Task: estimate the rev-vdW-DF2 result for atomic N on Me-amd-precovered (2.5 nm⁻²) Ir(111) (1.61 nm² cell, Me-amd: N,N'-dimethylacetamidinate) (remark: this method missed its lab check on clean surfaces; the clean surface's cell may differ in width).
Answer: change in adsorption energy relative to the clean surface (positive = weaker binding) -0.01 eV

Q: What does PBEsol ΔSCF on r2SCAN+rVV10 geometries give for an Al atom (bonded to 2 C and Cl, and to O of the surface) of intact adsorbed AlMe2Cl on β-Si3N4(0001) with 6.0 OH and 6.0 NH per nm² (coverage 0.67 per nm²) (remark: its lab check passed, but had no case like this; the surface is metastable, as it has a lower form; its calibration, in a metal, may not carry over; a bond of the surface opens)?
A: The BE(Al 2p3/2) relative to E_vac of the surface prior to adsorption (single-line experimental calibration) is 77.94 eV.

Task: estimate the DD-PBE0 on HSE06 geometries result for a beryllium–vacancy defect pair (Be_Ga–V_As) in zinc-blende GaAs (space group F-43m) (charge -1, spin 1/2, about Cs symmetry, nucleus: As with 4 Ga at 2.45 to 2.49 Å, 2.49 Å from the atom with the most spin) (remark: this charge is never the stable one; the isotropic part lacks core polarization).
Answer: ⁷⁵As isotropic hyperfine coupling constant a_iso 121 MHz and ⁷⁵As anisotropic hyperfine constant b (A∥ = a + 2b) 15.6 MHz

Task: estimate the harmonic transition-state theory on RPBE//rev-vdW-DF2 result for the splitting of surface-bound SiHBr2 into surface-bound SiBr2 and one hydrogen adatom on the molybdenum/silicon-terminated (110) face of tetragonal MoSi2.
Answer: log10 of the rate constant of the forward reaction in s⁻¹ at 200 °C 6.6, log10 of the rate constant of the forward reaction in s⁻¹ at 300 °C 7.8, log10 of the rate constant of the forward reaction in s⁻¹ at 400 °C 8.6 and base-10 logarithm of the per-site reverse rate constant in s⁻¹ at 300 °C and unit coverages 6.9

Task: estimate the HSE06 on r2SCAN geometries result for an O atom (bonded to 2 Ga and 1 Zn; 3.78 Å from the defect) at interstitial H (charge +1; as a hydroxyl; nearest metals Zn at 2.3 Å, Zn at 2.4 Å, Ga at 2.5 Å, Zn at 2.6 Å and Ga at 2.7 Å) in amorphous In-Ga-Zn oxide (In:Ga:Zn = 1:3:6) (remark: such values missed their lab check; a learned potential made the glass).
Answer: C_Q (e²qQ/h) of ¹⁷O 5.72 MHz

Task: estimate the ωB97M-V with measured sublimation enthalpies result for the reaction 1/2 [RhCl(PF3)2]2(g) + 1/2 HCOOH(g) → Rh(s) + 2 PF3(g) + 1/2 CO2(g) + HCl(g) (remark: this method missed its lab check).
Answer: reaction enthalpy ΔH at T = 298 K 0.60 eV

Task: estimate the HSE06 on r2SCAN geometries result for an In atom (bonded to 6 O at 2.16 to 2.31 Å) in amorphous In-Zn oxide (In:Zn = 1:5) (defect-free, quenched sample 3) (remark: such values missed their lab check, which had only other elements; a learned potential made the glass).
Answer: QCC C_Q for In-115 178 MHz

Task: estimate the r2SCAN+rVV10 result for an unsupported (110) slab of rutile SnO2 (space group P42/mnm) containing 4 cation layers ((2×1) surface cell of 43 Å², 2 HF adsorbed per side) (remark: not checked against measurements).
Answer: mean Bader charge of the cations in cation layer 1, counted inward from the surface and averaged over the two faces 2.61 e and mean Bader charge of the cations in cation layer 2, counted inward from the surface and averaged over the two faces 2.60 e

Q: What does HSE06 ΔSCF on r2SCAN+rVV10 geometries give for a C atom (bonded to H, N and C; one of 2 alike) of intact adsorbed pyridine on bare zinc-blende ZnS(110) (coverage 0.82 per nm²) (remark: its lab check passed, but had no case like this; less sure, as electrons probably drifted into a level that the hole pulls down)?
A: The BE(C 1s) relative to E_vac of the surface prior to adsorption (single-line experimental calibration) is 291.64 eV.

Q: What does rev-vdW-DF2 give for the band of the O-H stretch of OH bonded to Ga and In (one mode per cell) at the reacting site before the step O-H* + Si(OEt)4 → O-Si(OEt)3* + EtOH on InGaZnO4 (amorphous, surface OH: 6.9 nm⁻²) (1.2 nm² surface cell) (remark: such values missed their lab check in r2SCAN+rVV10; one small patch, and a learned potential made the glass)?
A: The ω_harm is 3644 cm^-1.

Q: What does HSE06 on r2SCAN geometries give for an O atom (bonded to 1 In and 2 Ga at 1.86 to 2.24 Å) in a-In–Ga–Zn–O with cation ratio In:Ga:Zn = 2:3:1 (quenched structure 4, no defects) (remark: such values missed their lab check; a learned potential made the glass)?
A: The C_Q (e²qQ/h) of ¹⁷O is 5.97 MHz.

Q: What does r2SCAN+rVV10 give for a Pca2_1 Hf0.5Zr0.5O2(111) ferroelectric capacitor with Rh(111) electrodes under short-circuit boundary conditions (6 cation planes thick, ordered alloy, fcc Rh strained to fit the film, abrupt single-domain model, polarization counted from cubic fluorite, with 1/2 O removed and 1/2 N added for each outermost cation at its top interface, polarized away from the top interface, at the interface that the polarization points toward) (remark: not checked against measurements)?
A: The vertical distance between the outermost film cations and the electrode's surface plane is 2.73 Å, the first-layer buckling of the electrode is 0.17 Å, the net Bader charge on the half of the electrode adjacent to the interface is -1.15 e/nm², the mean QTAIM charge of the outermost O atoms in the film is -1.25 e and the maximum O–cation rumpling at the film's termination (positive for O outward) is 0.77 Å.

Q: What does binary-encounter-Bethe (BEB) theory on G0W0 levels//ωB97X-D3(BJ) give for gaseous V(OH) (name: hydroxovanadium) (remark: not checked against measurements)?
A: The peak electron-impact total ionization cross section (TICS) is 7.22 Å² and the peak position of the electron-impact ionization cross section is 78 eV.

Q: What does HISS give for a near-interface Si vacancy in Al2O3/Si(001) (4.6 Å into the Si from interface 2, the lower (001) face of Si against Al2O3, at a site bonded to 4 Si, Fermi level at the VBM of Si, against Si) (remark: one site in one model; not checked against measurements)?
A: The defect formation energy in charge state +2 is 4.13 eV, the defect formation energy in charge state +1 is 3.95 eV and the defect formation energy in charge state 0 is 4.25 eV.

Task: estimate the r2SCAN+rVV10 result for the reaction NH3(g) + CH3* → NH2* + CH4(g) (exchange with a surface group; the molecule's H atom bonds to the surface group's C atom, and the rest of the molecule stays on the surface) at a surface Ga atom on otherwise clean GaN(10-10) containing one In in the nearest equivalent top site not bonded to the site (adjacent N-H group, surface supercell of 1.32 nm²).
Answer: zero-point vibrational energy (ZPVE) correction to the adsorption energy of the reactant before it reacts 0.13 eV and ΔZPE of reaction (separated reactants → separated products) 0.04 eV

Q: What does r2SCAN molecular dynamics give for one impact of a neutral 50 eV Ar atom on O/Mo(110) (2×1), θ = 0.5 ML, threefold-hollow adsorption (θ_i = 0°, aimed at a spot 0.1 Å from the highest-lying Mo atom, trajectory line 1.77 Å from O lying 1.1 Å above the top and 1.78 Å from O lying 1.1 Å above the top, T = 0 K, depth counted down from the host's highest atom, negative above it) (remark: one trajectory, not a mean)?
A: The projectile depth after 27.6 fs is -1.36 Å, the projectile depth after 35.9 fs is -1.84 Å, the projectile depth after 43.8 fs is -2.34 Å, the projectile depth after 51.6 fs is -2.84 Å, the projectile depth after 67.3 fs is -3.85 Å and the projectile depth after 75.1 fs is -4.35 Å.